a-SiO$_2$ surface at a coverage of 4.1 OH/nm², band of the Mo-Cl stretch of Cl bonded to Mo (one mode per cell) at the reacting site after the step O-H* + (O)2MoCl3* → (O)3MoCl2* + HCl (earlier: MoCl5 binds at O-H and loses Cl as HCl, then the grafted group loses Cl as HCl to another O-H), computational cell 1.5 nm² in area by DFT (PBEsol) (remark: such values missed their lab check in r2SCAN+rVV10; one small patch, and a learned potential made the glass; the product may have lower forms; less sure, as it couples to atoms that were held) => harm. freq. 429 1/cm
β-Si$_3$N$_4$(0001) (NH$_2$: 6.0 nm⁻², NH: 6.0 nm⁻²), band of the symmetric N-H stretch of weakly hydrogen-bonded NH2 bonded to Si (3 modes per cell) at the reacting site before the step N-H* + Si(nPr)(OMe)3 → N-Si(nPr)(OMe)2* + MeOH, computational cell 1.5 nm² in area by r²SCAN+rVV10 (remark: such values missed their lab check in r2SCAN+rVV10) => harmonic vibrational frequency (intensity-weighted average) 3498 1/cm, harmonic vibrational frequency upon H-to-D isotopic substitution 2529 1/cm